DFT results

[HISS] monoclinic HfO2 (P21/c), interstitial F next to interstitial H, net spin 1 μB at charge -1 and 0 μB at charge -2, in a metastable form at charge -2 (remark: one charge is never the lowest (negative U); the pair isn't bound at some charges; one charge would lose its carrier to a band): mass-weighted displacement ΔQ between the charge states (-1/-2) = 2.36 amu^½ Å, largest displacement of an atom between the charge states (-1/-2) = 0.13 Å